monoclinic HfO2 (P2_1/c), Si at the Hf position paired with Sn at the Hf position, charge +1, spin 1/2, about C1 symmetry, nucleus: Hf with 7 O at 2.02 to 2.28 Å, 2.15 Å from the atom with the most spin | HSE06 (remark: the isotropic part lacks core polarization) | Hf-177 isotropic HFCC -12.1 MHz | dipolar ¹⁷⁷Hf hyperfine coupling constant T (A∥ = a_iso + 2T) 1.09 MHz